First-principles data

Ti2Ta5W (C2) / DFT (r2SCAN) / volume 17 Å³ per atom
rhombohedral ScIn2AlN4 (R3m, rhombohedral), -1% (0001) biaxial strain / DFT (PBEsol) / lattice constant a 3.128 Å / lattice constant c 31.02 Å / density 6.778 g/cm³ / mean distance to the nearest neighbour 2.196 Å / shortest distance from Sc to its first shell of neighbours 2.203 Å / longest distance from Sc to its first shell of neighbours 2.218 Å
K2CaGe2S4 (C2/m) / hybrid DFT (HSE06) / calculated band gap 1.4 eV
rhombohedral ytterbium oxychloride (YbOCl) (R-3m, rhombohedral), under an applied pressure of 6 GPa / r²SCAN+D3(BJ) / volume 17 Å³ per atom
orthorhombic aluminum tetraoxycarbide (Al4CO4) (Cmc21, orthorhombic), [001] axis strained uniaxially by +1.5% / EV93 / calculated smallest direct gap 4.575 eV
tetragonal TaPt8 (I4/mmm, tetragonal) / GFN1-xTB (tight binding) (remark: without LO-TO splitting) / highest zone-center phonon frequency 155 cm⁻¹
PtNi2Si2 (P4/mbm) / DFT (PBEsol) (remark: without LO-TO splitting) / highest zone-center phonon frequency 422 cm⁻¹
orthorhombic Ba4ZnCd3Sn4 (Imm2, orthorhombic) / DFT (PBEsol) / calculated band gap 0.0 eV
tetragonal CdZn2S2Se (I-4m2, tetragonal), under an applied pressure of 1 GPa / Stillinger-Weber (force field) / volume 22 Å³ per atom
tetragonal In2Ga2BAs5 (I-4m2, tetragonal) / MACE-MPA-0 (machine-learned potential) / lowest optical phonon at the zone centre (negative if imaginary) 44.32 cm⁻¹
orthorhombic RbNa2AgSO (Pmn21, orthorhombic) / hybrid DFT (HSE06) / volume 25 Å³ per atom
MoPt (P-6m2) / hybrid DFT (HSE06) / lowest optical phonon at the zone centre (negative if imaginary) 152.9 cm⁻¹
triclinic LaSeO3F (P-1, triclinic), [001] axis strained uniaxially by -1.5% / DFT (PBEsol) / static dielectric constant 9
rhombohedral PbB2SnO6 (R-3, rhombohedral), [0001] axis strained uniaxially by +1% / r²SCAN0+SOC / calculated band gap 5.9 eV
rhombohedral Mg7Se2Te5 (R3m, rhombohedral), [11-20]–[0001] shear strain: +1.8% / DFT (r2SCAN) / calculated band gap 2.5 eV
Zr2FeZn (P4/mmm) / DFT (r2SCAN) / volume 18 Å³ per atom
A15 V3Ir, +2.4% (111) biaxial strain / WC / calculated band gap 0.0 eV [measured: unstrained V3Ir (A15, Pm-3n): band gap = 0 eV (a metal, no gap)]
tetragonal Na2CaMgAs2 (P-4m2, tetragonal) / DFT (r2SCAN) / formation energy -0.8 eV per atom
tetragonal IrPt4 (I4/m, tetragonal), [110] axis strained uniaxially by -2% / DFT (PBEsol) / lowest optical phonon at the zone centre (negative if imaginary) 105.0 cm⁻¹
triclinic AgGaCl3Br (P1, triclinic) / DFT (PBEsol) / elastic Debye temperature 100.1 K
triclinic Si3GeTe4I4 (P1, triclinic) / r²SCAN+D3(BJ) / formation energy -0.3 eV per atom
SrFe2F6 (P-31m) / r²SCAN+rVV10 / volume 14 Å³ per atom
monoclinic TaNO (C2/m, monoclinic), -2.4% (100) biaxial strain / DFT (PBEsol) / static dielectric constant 32
trigonal GaAl2As2Sb (P3m1, trigonal) / hybrid DFT (HSE06) / volume 25 Å³ per atom